Compound  Functional  Remark  Result  observed
pyrite-type RuTe₂(100) on an anti-Ruddlesden–Popper Ca₄Bi₂O(001) substrate  r²SCAN+rVV10 with HSE06 band edges  -  E_v(RuTe₂) - E_v(Ca₄Bi₂O) -0.976 eV; E_c(RuTe₂) - E_c(Ca₄Bi₂O) -1.20 eV  -
Ima2 Ba2In2O5(100) on Fd-3m Si(100)  r²SCAN+rVV10 with HSE06 band edges  -  E_v(Ba₂In₂O₅) - E_v(Si) -1.66 eV; E_c(Ba₂In₂O₅) - E_c(Si) -0.595 eV  -
cubic C(100) on a HfO₂(001) [Pbca] substrate  r²SCAN+rVV10 with HSE06 band edges  -  E_v(C) - E_v(HfO₂) 3.60 eV; E_c(C) - E_c(HfO₂) 2.90 eV  the interface of C with HfO2: valence band offset 2.6 eV (C's edge is the higher, 120 C ALD film on H-terminated diamond), conduction band offset 2.7 eV (in size, 120 C ALD film on H-terminated diamond)
hexagonal BN(0001) on a cubic InP(111)A substrate, coincidence cell 3  r²SCAN+rVV10 with HSE06 band edges  -  E_v(BN) - E_v(InP) -2.01 eV; E_c(BN) - E_c(InP) 2.12 eV  -
orthorhombic BaGeO₃(001) on a tetragonal Cu₂ZnSiTe₄(001) substrate  r²SCAN+rVV10 with HSE06 band edges  -  E_v(BaGeO₃) - E_v(Cu₂ZnSiTe₄) -3.38 eV; E_c(BaGeO₃) - E_c(Cu₂ZnSiTe₄) 1.24 eV  -
half-Heusler LiZnP(110) on a tetragonal CuGaS₂(101) substrate  r²SCAN+rVV10 with HSE06 band edges  -  E_v(LiZnP) - E_v(CuGaS₂) 0.483 eV; E_c(LiZnP) - E_c(CuGaS₂) 0.151 eV  -
P63mc CdBr2(0001) [4H polytype] on P63/mmc InSe(0001)  r²SCAN+rVV10 with HSE06 band edges  -  E_v(CdBr₂) - E_v(InSe) -2.20 eV; E_c(CdBr₂) - E_c(InSe) 0.565 eV  -
tetragonal Si₃Ge(112) [diamond structure (110)] on a cubic Ge(110) substrate  r²SCAN+rVV10 with HSE06 band edges  -  E_v(Si₃Ge) - E_v(Ge) -0.673 eV; E_c(Si₃Ge) - E_c(Ge) -0.519 eV  -
Pbcn MgNb2O6(100) on P63/mmc WSe2(0001)  r²SCAN+rVV10 with HSE06 band edges  -  E_v(MgNb₂O₆) - E_v(WSe₂) -1.01 eV; E_c(MgNb₂O₆) - E_c(WSe₂) 2.75 eV  -
cubic BaS(100) on a tetragonal AlInAs₂(100) [zincblende (110)] substrate  r²SCAN+rVV10 with HSE06 band edges  -  E_v(BaS) - E_v(AlInAs₂) -1.36 eV; E_c(BaS) - E_c(AlInAs₂) 0.311 eV  -
rhombohedral Tl₂O(0001) on a rhombohedral KErS₂(0001) substrate  r²SCAN+rVV10 with HSE06 band edges  4f levels left out  E_v(Tl₂O) - E_v(KErS₂) -0.894 eV; E_c(Tl₂O) - E_c(KErS₂) -3.13 eV  -
orthorhombic BaH₂(011) on a cubic KCl(100) substrate  r²SCAN+rVV10 with HSE06 band edges  -  E_v(BaH₂) - E_v(KCl) 2.31 eV; E_c(BaH₂) - E_c(KCl) -0.402 eV  -
trigonal MgI₂(0001) on a cubic GaAs(111)A substrate, coincidence cell 2  r²SCAN+rVV10 with HSE06 band edges  -  E_v(MgI₂) - E_v(GaAs) -2.49 eV; E_c(MgI₂) - E_c(GaAs) 0.338 eV  -
aragonite-type LaBO₃(100) on a tetragonal Ga₂Te₅(101) substrate  r²SCAN+rVV10 with HSE06 band edges  -  E_v(LaBO₃) - E_v(Ga₂Te₅) -3.23 eV; E_c(LaBO₃) - E_c(Ga₂Te₅) 2.01 eV  -
tetragonal MgAs₄(100) on a cubic ZnSe(110) substrate  r²SCAN+rVV10 with HSE06 band edges  -  E_v(MgAs₄) - E_v(ZnSe) 1.03 eV; E_c(MgAs₄) - E_c(ZnSe) 0.0892 eV  -
cubic AlAs(110) on a cubic Si(100) substrate, coincidence cell 2  r²SCAN+rVV10 with HSE06 band edges  -  E_v(AlAs) - E_v(Si) -0.599 eV; E_c(AlAs) - E_c(Si) 0.265 eV  -
cubic RbF(100) on a tetragonal SnO₂(100) substrate  r²SCAN+rVV10 with HSE06 band edges  -  E_v(RbF) - E_v(SnO₂) 1.52 eV; E_c(RbF) - E_c(SnO₂) 6.41 eV  -
orthorhombic InS(100) on a rhombohedral RbTmO₂(10-14) substrate, coincidence cell 2  r²SCAN+rVV10 with HSE06 band edges  4f levels left out  E_v(InS) - E_v(RbTmO₂) -1.31 eV; E_c(InS) - E_c(RbTmO₂) -4.54 eV  -
orthorhombic BaZnOS(010) on a tetragonal BaTiO₃(100) substrate  r²SCAN+rVV10 with HSE06 band edges  -  E_v(BaZnOS) - E_v(BaTiO₃) 0.790 eV; E_c(BaZnOS) - E_c(BaTiO₃) 0.884 eV  -
cubic MgS(100) on a tetragonal SnO₂(100) substrate, coincidence cell 2  r²SCAN+rVV10 with HSE06 band edges  -  E_v(MgS) - E_v(SnO₂) 1.72 eV; E_c(MgS) - E_c(SnO₂) 2.70 eV  -
zinc-blende AlSb(110) on a cubic MgS(100) substrate  r²SCAN+rVV10 with HSE06 band edges  -  E_v(AlSb) - E_v(MgS) 1.53 eV; E_c(AlSb) - E_c(MgS) -0.750 eV  -
tetragonal AlInAs₂(100) [zincblende (110)] on a tetragonal SrO₂(001) substrate  r²SCAN+rVV10 with HSE06 band edges  -  E_v(AlInAs₂) - E_v(SrO₂) 0.675 eV; E_c(AlInAs₂) - E_c(SrO₂) -2.63 eV  -
orthorhombic ThS₂(001) on a scheelite CaWO₄(112) substrate  r²SCAN+rVV10 with HSE06 band edges  -  E_v(ThS₂) - E_v(CaWO₄) 3.41 eV; E_c(ThS₂) - E_c(CaWO₄) -0.524 eV  -
orthorhombic LaYO₃(100) on a cubic GeTe(110) substrate  r²SCAN+rVV10 with HSE06 band edges  -  E_v(LaYO₃) - E_v(GeTe) -3.75 eV; E_c(LaYO₃) - E_c(GeTe) 2.33 eV  -
rhombohedral Ga₃PO₇(11-20) on a cubic Si(111) substrate  r²SCAN+rVV10 with HSE06 band edges  -  E_v(Ga₃PO₇) - E_v(Si) -4.47 eV; E_c(Ga₃PO₇) - E_c(Si) -0.117 eV  -
P42/mnm ZnSb2O6(100) on F-43m YPtSb(100)  r²SCAN+rVV10 with HSE06 band edges  -  E_v(ZnSb₂O₆) - E_v(YPtSb) -2.99 eV; E_c(ZnSb₂O₆) - E_c(YPtSb) -0.819 eV  -
hexagonal CdSe(11-20) on an orthorhombic MoO₃(100) substrate  r²SCAN+rVV10 with HSE06 band edges  -  E_v(CdSe) - E_v(MoO₃) 2.73 eV; E_c(CdSe) - E_c(MoO₃) 0.979 eV  -
P212121 BaSiO3(001) on P-3m1 CaMg2Bi2(10-11)  r²SCAN+rVV10 with HSE06 band edges  -  E_v(BaSiO₃) - E_v(CaMg₂Bi₂) -5.31 eV; E_c(BaSiO₃) - E_c(CaMg₂Bi₂) 0.576 eV  -
tetragonal Ba₂SnO₄(001) on an anti-Ruddlesden-Popper Ca₄P₂O(101) substrate, coincidence cell 2  r²SCAN+rVV10 with HSE06 band edges  -  E_v(Ba₂SnO₄) - E_v(Ca₄P₂O) -3.00 eV; E_c(Ba₂SnO₄) - E_c(Ca₄P₂O) -0.615 eV  -
P3121 Se(10-10) on Pm-3m SrZrO3(100)  r²SCAN+rVV10 with HSE06 band edges  -  E_v(Se) - E_v(SrZrO₃) 1.70 eV; E_c(Se) - E_c(SrZrO₃) -1.57 eV  -
cubic BP(110) on an orthorhombic Ca₃AsN(100) substrate  r²SCAN+rVV10 with HSE06 band edges  -  E_v(BP) - E_v(Ca₃AsN) -1.52 eV; E_c(BP) - E_c(Ca₃AsN) -1.20 eV  -
Pnna SnWO4(010) on P3121 Se(10-10), fit 2  r²SCAN+rVV10 with HSE06 band edges  -  E_v(SnWO₄) - E_v(Se) -0.0933 eV; E_c(SnWO₄) - E_c(Se) 0.110 eV  -